First-principles data

According to ωB97X-D3(BJ), the gas-phase proton-transfer reaction WH2Br3 + H2 → WH3Br2 + HBr has a length of the reacting W–Br bond in the first reactant of 2.41 angstrom, a W–Br Mayer bond order in the first reactant (reacting bond) of 1.13, a q_Hirshfeld(W) in the first reactant of 0.35 e, a hydrogen-hydrogen internuclear separation in the reacting bond of the second reactant of 0.76 angstrom and a MBO of the reacting H–H bond in reactant 2 of 1.00.